{"compound": "CuZrF6", "space_group": "C2/m", "system": "(100)-oriented surface, 8.6 Å thick layer", "method": "HSE06", "remark": "doubtful", "surface energy [J/m2]": 0.64}
{"compound": "Fe4Pt", "space_group": "I4/m", "system": "(110)-oriented surface, 4.6 Å thick layer", "method": "PBEsol", "surface energy [J/m2]": 2.94}
{"compound": "CaNbBi2O8", "space_group": "Cmmm", "system": "(010)-oriented surface, 3.6 Å thick layer", "method": "MACE-MPA-0 (machine-learned potential)", "surface energy [J/m2]": 0.92}
{"compound": "In4SnTe5", "space_group": "I4/mmm", "system": "(100) surface, 4.4 Å film", "method": "PET-OMAD-S (machine-learned potential)", "surface energy [J/m2]": 0.26}
{"compound": "Ag4Al3", "space_group": "R-3m", "system": "(11-20) surface, 7.2 Å film", "method": "r2SCAN+rVV10", "remark": "doubtful: it includes the strain energy of another functional's geometry", "surface energy [J/m2]": 1.24}
{"compound": "K2CuVSe4", "space_group": "Fddd", "system": "(100)-oriented surface, 5.5 Å thick layer", "method": "PET-OMat-S (machine-learned potential)", "surface energy [J/m2]": 0.67}
{"compound": "Ti4Co3Pd", "space_group": "R-3m", "system": "(11-20)-oriented surface, 6.3 Å thick layer", "method": "EAM (force field)", "surface energy [J/m2]": 1.58}
{"compound": "Au4Ag5In", "space_group": "C2/m", "system": "(100)-oriented surface, 7.2 Å thick layer", "method": "WC", "remark": "doubtful: it includes the strain energy of another functional's geometry", "surface energy [J/m2]": 1.36}